Within r²SCAN, P on C's site next to Ti on Si's site in 4H-SiC [P63mc] (on the quasi-cubic site of C and the quasi-cubic site of Si, net spin 0 μB at charge +1 and 1 μB at charge 0) (remark: from an extrapolated curve; such barriers missed their lab check, and real ones can be far lower) is found to have an electron capture barrier E_b (classical, CCD, initial charge state q = +1) of 0.06 eV. Within r²SCAN, a zirconium-site vacancy in zircon (ZrSiO4) (total magnetization (μB): 0 for q = -2, 1 for q = -3) (remark: a lower electronic state was found; one charge is never the lowest (negative U); the carrier changes its orbital on the way; one vibration describes it poorly; such barriers missed their lab check, and real ones can be far lower) is found to have an electron capture barrier E_b (classical, CCD, initial charge state q = -2) of 0.00 eV. Within r²SCAN, a tin atom occupying a hafnium lattice site next to a tantalum atom occupying a hafnium lattice site in m-HfO2 (total magnetization (μB): 1 for q = -2, 2 for q = -3) (remark: the pair isn't bound at some charges; one charge would lose its carrier to a band; such barriers missed their lab check, and real ones can be far lower) is found to have an electron capture barrier E_b (classical, CCD, initial charge state q = -2) of 0.25 eV. Within DD-r2SCAN, a tungsten atom occupying a hafnium lattice site next to an interstitial hydrogen atom in Hf1 O4 Zr1 [Pc] (μ_tot(q = 0) = 1 μB, μ_tot(q = -1) = 2 μB, q = -1 in a metastable atomic configuration) (remark: the carrier changes its orbital on the way; one vibration describes it poorly; from an extrapolated curve; such barriers missed their lab check, and real ones can be far lower) is found to have an electron capture barrier E_b (classical, CCD, initial charge state q = 0) of 0.00 eV. Within r²SCAN, a gallium atom occupying a zirconium lattice site in monoclinic ZrO2 (total magnetization (μB): 1 for q = 0, 0 for q = -1) (remark: the same atoms are lower as another defect; such barriers missed their lab check, and real ones can be far lower) is found to have an electron capture barrier E_b (classical, CCD, initial charge state q = 0) of 1.96 eV. Within DD-r2SCAN, a substitutional gold atom next to a substitutional selenium atom in diamond cubic Si [Fd-3m] (total magnetization (μB): 2 for q = +1, 1 for q = 0) (remark: the spin is unsure; from an extrapolated curve; such barriers missed their lab check, and real ones can be far lower) is found to have an electron capture barrier E_b (classical, CCD, initial charge state q = +1) of 0.45 eV and a classical h⁺ capture barrier (CCD curve crossing, q_initial = 0) of 0.22 eV. Au on Zn's site in wurtzite ZnO [P63mc] (net spin 1 μB at charge +2 and 0 μB at charge +1) was studied in DD-r2SCAN (remark: such barriers missed their lab check, and real ones can be far lower), where its electron capture barrier E_b (classical, CCD, initial charge state q = +2) equals 1.40 eV, its Marcus activation energy for electron capture by the defect in charge state +2 equals 1.75 eV, its classical h⁺ capture barrier (CCD curve crossing, q_initial = +1) equals 0.01 eV and its Marcus hole-capture barrier, q = +1 equals 0.01 eV. Within DD-r2SCAN, Ga on In's site next to a vacancy of In in bixbyite In2O3 [Ia-3] (on the In site with 6 O neighbours at a mean 2.18 Å and the In site with 6 O neighbours at a mean 2.19 Å, net spin 1 μB at charge -2 and 0 μB at charge -3, in a metastable form at charge -2) (remark: one charge is never the lowest (negative U); such barriers missed their lab check, and real ones can be far lower) is found to have an electron capture barrier E_b (classical, CCD, initial charge state q = -2) of 0.00 eV and a Marcus activation energy for electron capture by the defect in charge state -2 of 0.00 eV. A beryllium-site vacancy in wurtzite BeO (total magnetization (μB): 2 for q = 0, 1 for q = -1) was studied in DD-r2SCAN (remark: from an extrapolated curve; such barriers missed their lab check, and real ones can be far lower), where its classical h⁺ capture barrier (CCD curve crossing, q_initial = -1) equals 0.64 eV. Within HSE06, a silver atom occupying an aluminum lattice site in w-AlN (total magnetization (μB): 1 for q = -1, 0 for q = -2) (remark: the carrier changes its orbital on the way; from an extrapolated curve; such barriers missed their lab check, and real ones can be far lower) is found to have a classical h⁺ capture barrier (CCD curve crossing, q_initial = -2) of 1.08 eV. Within DD-r2SCAN, Fe on Ga's site next to Ge on Ga's site in wurtzite GaN [P63mc] (net spin 5 μB at charge +1 and 4 μB at charge 0) (remark: such barriers missed their lab check, and real ones can be far lower) is found to have an electron capture barrier E_b (classical, CCD, initial charge state q = +1) of 0.18 eV, a Marcus activation energy for electron capture by the defect in charge state +1 of 0.16 eV, a classical h⁺ capture barrier (CCD curve crossing, q_initial = 0) of 1.76 eV and a Marcus hole-capture barrier, q = 0 of 1.78 eV. Within HSE06, a vanadium atom occupying a titanium lattice site in rutile TiO2 [P4_2/mnm] (total magnetization (μB): 0 for q = +1, 1 for q = 0) (remark: depends on the cell's size; the host also self-traps holes; such barriers missed their lab check, and real ones can be far lower) is found to have a classical h⁺ capture barrier (CCD curve crossing, q_initial = 0) of 0.10 eV and a Marcus hole-capture barrier, q = 0 of 0.03 eV. Within r²SCAN, an aluminum atom occupying a silicon lattice site next to a carbon atom occupying a silicon lattice site in β-Si3N4 (total magnetization (μB): 1 for q = -2, 0 for q = -3) (remark: the pair isn't bound at some charges; such barriers missed their lab check, and real ones can be far lower) is found to have an electron capture barrier E_b (classical, CCD, initial charge state q = -2) of 0.18 eV, a Marcus activation energy for electron capture by the defect in charge state -2 of 0.12 eV and a Marcus hole-capture barrier, q = -3 of 0.71 eV. Ni on In's site in zinc-blende InP [F-43m] (net spin 3 μB at charge 0 and 2 μB at charge -1) was studied in HSE06 (remark: a real capture probably passes through an excited state; from an extrapolated curve; such barriers missed their lab check, and real ones can be far lower), where its electron capture barrier E_b (classical, CCD, initial charge state q = 0) equals 1.22 eV and its classical h⁺ capture barrier (CCD curve crossing, q_initial = -1) equals 0.00 eV. A magnesium atom occupying a silicon lattice site next to an oxygen-site vacancy in alpha-quartz SiO2 (μ_tot(q = +2) = 0 μB, μ_tot(q = +1) = 1 μB, q = +1 in a metastable atomic configuration) was studied in DD-r2SCAN (remark: it has rearranged away from the named sites; a lower electronic state was found; an unsure charge correction; one vibration describes it poorly; from an extrapolated curve; such barriers missed their lab check, and real ones can be far lower), where its electron capture barrier E_b (classical, CCD, initial charge state q = +2) equals 0.36 eV. Within DD-r2SCAN, a substitutional aluminum atom next to a substitutional sulfur atom in diamond-cubic Ge (total magnetization (μB): 1 for q = 0, 0 for q = -1) (remark: it has rearranged away from the named sites; one vibration describes it poorly; such barriers missed their lab check, and real ones can be far lower) is found to have an electron capture barrier E_b (classical, CCD, initial charge state q = 0) of 0.07 eV. An iridium atom occupying a titanium lattice site in tetragonal SrTiO3 (total magnetization (μB): 3 for q = +2, 2 for q = +1) was studied in HSE06 (remark: the carrier changes its orbital on the way; depends on the cell's size; may include a distortion of the host itself; from an extrapolated curve; such barriers missed their lab check, and real ones can be far lower), where its electron capture barrier E_b (classical, CCD, initial charge state q = +2) equals 0.40 eV. Within HSE06, interstitial O next to interstitial O in InGaZnO4 [P2/m] (with its cations ordered, net spin 0 μB at charge +2 and 1 μB at charge +1, in a metastable form at charge +2) (remark: a lower electronic state was found; one charge is never the lowest (negative U); the pair isn't bound at some charges; one vibration describes it poorly; such barriers missed their lab check, and real ones can be far lower) is found to have an electron capture barrier E_b (classical, CCD, initial charge state q = +2) of 0.12 eV and a classical h⁺ capture barrier (CCD curve crossing, q_initial = +1) of 0.54 eV. Within r²SCAN, a cobalt atom occupying an aluminum lattice site in alpha-Al2O3 [R-3c] (μ_tot(q = 0) = 2 μB, μ_tot(q = -1) = 3 μB, q = 0 in a metastable atomic configuration) (remark: a lower electronic state was found; from an extrapolated curve; such barriers missed their lab check, and real ones can be far lower) is found to have a classical h⁺ capture barrier (CCD curve crossing, q_initial = -1) of 0.30 eV. Within HSE06, an iridium atom occupying a gallium lattice site in ZB GaAs (total magnetization (μB): 0 for q = +2, 1 for q = +1) (remark: from an extrapolated curve; such barriers missed their lab check, and real ones can be far lower) is found to have an electron capture barrier E_b (classical, CCD, initial charge state q = +2) of 1.75 eV. Within DD-r2SCAN, O on N's site in Si2N2O [Cmc21] (net spin 0 μB at charge +1 and 1 μB at charge 0) (remark: one charge is never the lowest (negative U); one vibration describes it poorly; from an extrapolated curve; such barriers missed their lab check, and real ones can be far lower) is found to have an electron capture barrier E_b (classical, CCD, initial charge state q = +1) of 0.12 eV, a Marcus activation energy for electron capture by the defect in charge state +1 of 0.03 eV and a Marcus hole-capture barrier, q = 0 of 0.40 eV. Within r²SCAN, a sulfur atom occupying an oxygen lattice site next to a gallium-site vacancy in monoclinic Ga2O3 (mean bond lengths 1.84 Å to the 4 O neighbours of the Ga site and 1.91 Å to the 3 Ga neighbours of the O site, net magnetization 0 μB at charge -1 and 1 μB at charge -2, metastable configuration of charge -1) (remark: the same atoms are lower as another defect; a lower electronic state was found; one charge is never the lowest (negative U); one vibration describes it poorly; the host also self-traps holes; such barriers missed their lab check, and real ones can be far lower) is found to have a classical h⁺ capture barrier (CCD curve crossing, q_initial = -2) of 0.02 eV. Fe on Y's site in cubic Y2O3 [Ia-3] (on the Y site with 6 O neighbours at a mean 2.28 Å, net spin 5 μB at charge 0 and 4 μB at charge -1) was studied in HSE06 (remark: the host also self-traps holes; such barriers missed their lab check, and real ones can be far lower), where its classical h⁺ capture barrier (CCD curve crossing, q_initial = -1) equals 0.93 eV and its Marcus hole-capture barrier, q = -1 equals 0.87 eV.